Calculated properties

* Mn$_5$La$_4$BaO$_{15}$ (C2/m): r2SCAN+U d$_{NN}$(Mn–O) 1.93 Å, d$_{NN}$(La–O) 2.61 Å, d$_{NN}$(Ba–O) 2.77 Å
* InRu$_6$Zr$_5$ (Immm): DFT-r2SCAN d$_{NN}$(Zr–Ru) 2.77 Å, d$_{NN}$(Ru–In) 2.85 Å
* Ga$_3$CoLa$_8$ (P6$_3$mc): DFT-r2SCAN d$_{NN}$(La–Co) 2.74 Å, d$_{NN}$(La–Ga) 3.12 Å
* Sn$_6$Ir$_4$Zr (I$\bar{4}$2m): DFT-r2SCAN d$_{NN}$(Ir–Sn) 2.59 Å, d$_{NN}$(Zr–Ir) 3.08 Å
* RuVNb (P4/nmm): DFT-r2SCAN d$_{NN}$(V–Ru) 2.50 Å, d$_{NN}$(Nb–Ru) 2.84 Å
* C$_{10}$H$_{24}$Br$_6$Ga$_2$P$_2$ (P$\bar{1}$): r2SCAN+rVV10 d$_{NN}$(C–H) 1.09 Å, d$_{NN}$(C–P) 1.81 Å, d$_{NN}$(Ga–Br) 2.32 Å
* GaCu$_2$HoSr$_2$O$_7$ (Ima2): r2SCAN+U d$_{NN}$(Ga–O) 1.83 Å, d$_{NN}$(Cu–O) 1.92 Å, d$_{NN}$(Ho–O) 2.32 Å, d$_{NN}$(Sr–O) 2.46 Å
* TlAgFr (P2$_1$/m): DFT-r2SCAN NN Ag–Ag separation 2.90 Å, d$_{NN}$(Ag–Tl) 2.92 Å, d$_{NN}$(Fr–Ag) 3.59 Å
* nepheline (Al$_4$Na$_3$KSi$_4$O$_{16}$): DFT-r2SCAN d$_{NN}$(Si–O) 1.61 Å, d$_{NN}$(Al–O) 1.72 Å, d$_{NN}$(Na–O) 2.49 Å, d$_{NN}$(K–O) 2.95 Å
* RbAuTe2 (P4/mbm): r2SCAN+rVV10 d$_{NN}$(Au–Te) 2.67 Å, d$_{NN}$(Rb–Te) 3.75 Å
* BeRb$_4$O$_3$ (P$\bar{1}$): DFT-r2SCAN d$_{NN}$(Be–O) 1.58 Å, d$_{NN}$(Rb–O) 2.73 Å
* SrCa3Au2 (C2/m): DFT-r2SCAN NN Au–Au separation 2.93 Å, d$_{NN}$(Ca–Au) 2.99 Å, d$_{NN}$(Sr–Au) 3.28 Å
* AlNi$_5$Se$_8$ (F$\bar{4}$3m): DFT-r2SCAN d$_{NN}$(Ni–Se) 2.35 Å, d$_{NN}$(Al–Se) 2.39 Å
* I2BrCl (Cmc21): r2SCAN+rVV10 d$_{NN}$(I–Cl) 2.41 Å, d$_{NN}$(I–Br) 2.74 Å
* Cs$_2$As$_2$O$_5$ (P1): DFT-r2SCAN d$_{NN}$(As–O) 1.66 Å, d$_{NN}$(Cs–O) 2.95 Å
* LiTl3Sb2S6 (C2/m): DFT-r2SCAN d$_{NN}$(Sb–S) 2.61 Å, d$_{NN}$(Li–S) 2.62 Å, d$_{NN}$(Tl–S) 3.09 Å